Calculated properties

| Formula | Symmetry | Theory | Result |
|---|---|---|---|
| K2FePuO6 | Fm-3m | r2SCAN+U | electron density of states mass 8.0 m_e; effective density of conduction states at 300 K 5.7e+20 per cm³; distance to the next conduction band of its spin 0.00 eV; distance to the conduction bottom of the other spin 0.03 eV; hole mass 2.9 m_e; hole density of states mass 8.6 m_e |
| Sc2NiOs3 | R-3m | DFT-r2SCAN | electrons per atom (filled shells, Sc 3d) 1.9; band centre from the Fermi level (filled shells, Sc 3d) -2.41 eV; electrons per atom (filled shells, Ni 3d) 8.8; band centre from the Fermi level (filled shells, Ni 3d) -2.15 eV; electrons per atom (filled shells, Os 5d) 7.0; band centre from the Fermi level (filled shells, Os 5d) -3.38 eV |
| K3NaV2Cl9 | C2/m | r2SCAN+U+rVV10 | distance to the next valence band of its spin 0.40 eV |
| La3Co2Ge7 | Cmmm | DFT-r2SCAN | net magnetic moment 0.10 μB/atom |
| La5PtSb2 | Pbam | r2SCAN+rVV10 | states at Fermi level with spin-orbit coupling 0.72 per eV per atom |
| SrAgSnTe3 | P2_1/m, #11 | r2SCAN+rVV10 | states at the Fermi level per eV per atom of its element (Ag 4d) 0.11; states at the Fermi level per eV per atom of its element (Sr 4d) 0.20; states at the Fermi level per eV per atom of its element (Sn 5s) 0.52; states at the Fermi level per eV per atom of its element (Sn 5p) 0.045; states at the Fermi level per eV per atom of its element (Te 5s) 0.009; states at the Fermi level per eV per atom of its element (Te 5p) 0.64 |
| La3NiGa3Ge2 | P-62m | DFT-r2SCAN | elastic constant (C11) 88.0 GPa; elastic constant (C12) 61.4 GPa; elastic constant (C13) 54.1 GPa; elastic constant (C33) 147 GPa; elastic constant (C44) 63.4 GPa |
| NbHTeS | R3m | DFT-HSE06 | computed band gap 1.66 eV |
| Co3NbO8 | Cc, #9 | r2SCAN+U | shear modulus 69.5 GPa; Young's modulus 179 GPa; Poisson ratio 0.29; density 5.29 g/cm³; hydrostatic bulk modulus 140 GPa; universal anisotropy index 0.17 |
| CaNiGa3 | I4mm, #107 | DFT-r2SCAN | unscreened plasma energy of free electrons 5.94 eV; least unscreened plasma energy over polarisations 5.88 eV; lowest plasmon 13.67 eV; plasmonic quality −ε1/ε2 at 633 nm 0.70; sunlight absorbed by an opaque piece 34 %; daylight through a 10 nm film 34 % |
| K3YbSi2O7 | P63/mcm | DFT-r2SCAN | energy above hull 0.0 meV/atom; cohesive energy 5.46 eV/atom; density 3.86 g/cm³; formation energy with spin-orbit coupling -2.866 eV/atom |
| La12Co6Bi | Im-3, #204 | DFT-r2SCAN | magnetisation 0.012 T; spin polarisation at Fermi level 1 % |
| PtVSe4 | Cm, #8 | r2SCAN+rVV10 | magnetisation 0.090 T |
| Gd2SCl4 | C2/c, #15 | r2SCAN shifted to the HSE06 gap | refractive index at long wavelengths 2.00; electronic permittivity 4.02; refractive index at 589 nm 2.05; birefringence at long wavelengths 0.055; birefringence at 589 nm 0.062; Abbe number 32 |
| LiSr3Bi2H | Pnma, #62 | r2SCAN+rVV10 | field gradient Vzz (Li) 0.096 ×10²¹ V/m²; field gradient's asymmetry (Li) 0.43; quadrupole coupling size (Li) 0.093 MHz; highest NQR line (Li) 0.048 MHz; field gradient Vzz (H) -0.031 ×10²¹ V/m²; field gradient's asymmetry (H) 0.19 |
| Y6SbP3S2 | C2/m | DFT-r2SCAN | elastic constant (C44) 84.3 GPa; elastic constant (C55) 50.8 GPa; elastic constant (C66) 45.7 GPa; elastic constant (C15) 19.3 GPa; elastic constant (C25) -8.9 GPa; elastic constant (C35) -7.2 GPa |